* tetragonal Y4ZrRh5 (P4/mmm, No. 123): r²SCAN calculated E_gap 0.00 eV
* LuCu2 (Imma): r²SCAN imaginary part of the interband dielectric function at 3 eV 9.2, imaginary part of the interband dielectric function at 5 eV 5.7
* orthorhombic NiCuZn (Imm2, No. 44): r²SCAN density of states at the Fermi level 0.38 per eV per atom
* tetragonal Ta4CoB (P4/mcc, No. 124): r²SCAN B–B nearest-neighbor distance 2.47 Å, Co–Co nearest-neighbor distance 2.47 Å, shortest Ta–B bond length 2.48 Å
* monoclinic RhBiSb (P21/c, No. 14): r²SCAN per-atom electron population of the occupied Rh(4d) states 8.4, rhodium 4d band centre (filled states only, Fermi level at zero) -2.82 eV, per-atom electron population of the occupied Bi(6s) states 1.8, bismuth 6s band centre (filled states only, Fermi level at zero) -11.27 eV, per-atom electron population of the occupied Bi(6p) states 3.1, bismuth 6p band centre (filled states only, Fermi level at zero) -3.22 eV
* trigonal FrCrMo2O8 (P-3m1, No. 164): r2SCAN+U electron effective mass in the ab plane 1.6 mₑ, electron effective mass along the c axis 25 mₑ
* MnZrO3 (R3c): r2SCAN+U shortest Zr–O bond length 2.05 Å, shortest Mn–O bond length 2.12 Å
* orthorhombic Li5ScPd6 (Cmmm, No. 65): r²SCAN dip position in the reflection spectrum 650 nm, reflectance R(λ_dip) 59 %
* orthorhombic Y3ScS6 (Pnnm, No. 58): r²SCAN E_f -2.35 eV/atom
* K3CeBi2Te6 (C2/m): r2SCAN+rVV10 electron density-of-states effective mass 6.4 mₑ, NC (300 K) 4.1e+20 cm⁻³, CB1–CB2 separation within the CBM spin channel 0.00 eV, energy separation to the opposite-spin conduction band minimum 0.17 eV, hole DOS effective mass 19 mₑ, NV (300 K) 2.1e+21 cm⁻³
* monoclinic PtVTe4 (P2/m, No. 10): r2SCAN+rVV10 average Bader volume per Pt atom 20.5 Å³, average Bader volume per V atom 12.1 Å³, average Bader volume per Te atom 30.7 Å³
* La3Zn2Al7 (R-3m): r²SCAN ρλ along the worst axis 32.6 ×10⁻¹⁶ Ω m²